Computed values

(2×1)-O/W(110) with 1/2 ML of O at 3-fold sites, reaction Hf(NMe2)4 → C8H23HfN4* + H* (by C-H scission, on the surface's metal atoms; Hf(NMe2)4 = tetrakis(dimethylamido)hafnium) at a full inhibitor layer of aniline (bound by aniline → C6H6N* + ½ H2; 3.5 per nm²), less one molecule per cell,, 1.70 nm² cell / rev-vdW-DF2//r²SCAN+rVV10 (remark: not checked against measurements; a product has no bond to the surface, and might desorb) / reaction energy before product desorption, relative to the separated reactants: -0.61 eV
chlorinated (-111) face of monoclinic-phase HfO2 with 2.3 singly coordinated and 6.9 bridging Cl ligands per nm², reaction Cl* + Hf(MeCp)2Me(OMe) → Me* + Hf(MeCp)2Cl(OMe) (Hf(MeCp)2Me(OMe) = methoxo(methyl)bis(methylcyclopentadienyl)hafnium), 1.31 nm² cell / r²SCAN+rVV10 (remark: includes the strain of a crowded layer) / d_TS(Hf–Cl) of the bond formed in the reaction: 3.09 Å / d_TS(C–Hf) of the bond formed in the reaction: 2.36 Å / d_TS(Hf–C) of the bond cleaved in the reaction: 2.71 Å / d_TS(Cl–Hf) of the bond cleaved in the reaction: 2.62 Å / lower bound on ν_imag of the transition state: 58 cm^-1 / ZPE correction to the transition-state energy, relative to the separated reactants: 0.11 eV
clean TiN(100) surface, reaction [C6H5N]H* + LaCp3 → [C6H5N]La(C5H5)2* + CpH (LaCp3 = tris(cyclopentadienyl)lanthanum) at a full inhibitor layer of aniline (bound by aniline → C6H6N* + ½ H2; 4.5 per nm²), less one molecule per cell,, 1.78 nm² cell / r²SCAN+rVV10 (remark: not checked against measurements; from a constrained structure, not a true saddle) / E_TS relative to the separated reactants: 2.06 eV / activation barrier from the adsorbed state: 3.02 eV
hydroxylated monoclinic ZrO2(-111), with 4.5 bridging OH per nm², carrying the product of O-H* + Ru(dmpd)2 → O-Ru(dmpd)* + Hdmpd, reaction Ru(dmpd)* + H2 → RuH(dmpd)* + H* (with that H on an atom that held the fragment), 1.33 nm² cell, gas at 10 Pa / transition-state theory on rev-vdW-DF2//r²SCAN+rVV10 (remark: not checked against measurements; includes a rearrangement of the surface; the precursor's own reaction is doubtful; the product can fall back, so it assumes a further step that takes 1 s) / log10 of the net rate per site in s⁻¹ at 150 °C, ignoring competing reactions: -9.2 / log10 of the net rate per site in s⁻¹ at 250 °C, ignoring competing reactions: -9.4 / log10 of the net rate per site in s⁻¹ at 350 °C, ignoring competing reactions: -9.6 / log10 of the net rate per site in s⁻¹ at 450 °C, ignoring competing reactions: -9.7
amorphous WO3 with 4.1 OH per nm² (a model of tungsten's native oxide), carrying the product of O-H* + Ru(dmbd)(CO)3 → O-Ru(CO)3(dmbd·H)*, reaction Ru(CO)3(dmbd·H)* + H2 → Ru(CO)2(dmbd·H)(H2)* + CO, 1.46 nm² cell, gas at 10 Pa / transition-state theory on ωB97M-V//r²SCAN+rVV10 (remark: not checked against measurements; one patch of a glass that a learned potential made; the ligand could probably leave far faster unaided; the saddle may be that of another motion; with estimated vibrations) / log10 of the net rate per site in s⁻¹ at 150 °C, ignoring competing reactions: -8.0 / log10 of the net rate per site in s⁻¹ at 250 °C, ignoring competing reactions: -5.3 / log10 of the net rate per site in s⁻¹ at 350 °C, ignoring competing reactions: -3.4 / log10 of the net rate per site in s⁻¹ at 450 °C, ignoring competing reactions: -2.0
a-Al2O3 with a surface OH coverage of 7.2 per nm², reaction Si3H8 → SiH(SiH3)2* + H* (with one of the surface's OH pulled off it and onto the Si in the product's settled form, so that the unit has no bond to the surface), 1.11 nm² cell / HSE06-D3(BJ)//r²SCAN+rVV10 (remark: r2SCAN+rVV10 missed its lab check on barriers; a higher saddle may lie on the way; includes a surface proton's move; one patch of a glass that a learned potential made; the slab has a lower form) / activation barrier from the adsorbed state: 1.54 eV
bare (0001) face of ruthenium, reaction TiBr4 → TiBr3* + Br* at a full inhibitor layer of (dimethylamino)trimethylsilane (bound by SiMe3(NMe2) → SiC5H14N* + ½ H2; 1.9 per nm²), 1.57 nm² cell, gas at 10 Pa / transition-state theory on r²SCAN+rVV10 (remark: not checked against measurements; from a constrained structure, not a true saddle; the adsorbed precursor is ionized, so this holds only at about one per cell; the inhibitors move aside, over an unknown barrier; the product can fall back, so it assumes a further step that takes 1 s; the top may be a constrained point on the way into the layer; with estimated vibrations) / log10 of the net rate per site in s⁻¹ at 250 °C, ignoring competing reactions: 4.1 / log10 of the net rate per site in s⁻¹ at 400 °C, ignoring competing reactions: 4.0 / log10 of the net rate per site in s⁻¹ at 550 °C, ignoring competing reactions: 3.2
bare (111) face of copper, reaction [C5H7O2]* + CoCp(CO)2 → [C5H7O2]Co(C5H5)(CO)* + CO (CoCp(CO)2 = dicarbonyl(cyclopentadienyl)cobalt) at a full inhibitor layer of acetylacetone (enol) (bound by Hacac → C5H7O2* + ½ H2; 2.7 per nm²), 1.48 nm² cell / r²SCAN+rVV10 (remark: not checked against measurements) / reaction energy before product desorption, relative to the separated reactants: 1.20 eV / energy of the separated products relative to the separated reactants: 1.67 eV